According to B3LYP-D4/C-PCM, the first transition state in the aqueous cleavage of the Ge-Ge bond of Ge(OH)-Ge at a corner of a ten-atom cage cut from germanium and capped with H, as on a (111) face (a cluster model of germanium) by HF (3 further explicit waters, etchant at 1 mol/L, associative path; at this point: Ge-F forms) has a Ge–Ge(leaving group) distance of 2.445 Å, an imaginary frequency magnitude of 68 cm^-1, a germanium–fluorine separation along the forming bond of 2.554 Å and a bond angle between the attacking and departing groups of 80 degrees. According to B3LYP-D4/C-PCM, the second intermediate in the aqueous cleavage of the Ge-Ge bond of Ge(GeH3)(OH)2-GeH3 (a cluster model of germanium) by OH⁻ (no further explicit waters, etchant at 1 mol/L, associative path; at this point: with the bond broken and a new group on the center) has a Ge–Ge(leaving group) distance of 4.184 Å. At the B3LYP-D4/C-PCM level, the intermediate in the aqueous oxidation of the Ge-Ge bond of Ge(OGeH3)2(GeH3)-GeH3 (a cluster model of germanium under its native oxide) by HO2⁻ (3 further explicit waters, etchant at 1 mol/L, multistep oxidation; at this point: adduct) shows a Ge–Ge(leaving group) distance of 2.455 Å. At the B3LYP-D4/C-PCM level, TS2 for aqueous cleavage of the Ge-Ge bond of Ge(OH)2F-GeH3 (germanium cluster model) by HF2⁻ (3 further explicit waters, etchant at 1 mol/L, associative path; at this point: Ge-F forms and 2 H transfers) shows a Ge–Ge(leaving group) distance of 2.433 Å, an imaginary frequency magnitude of 66 cm^-1, a germanium–fluorine separation along the forming bond of 2.618 Å and a bond angle between the attacking and departing groups of 72 degrees.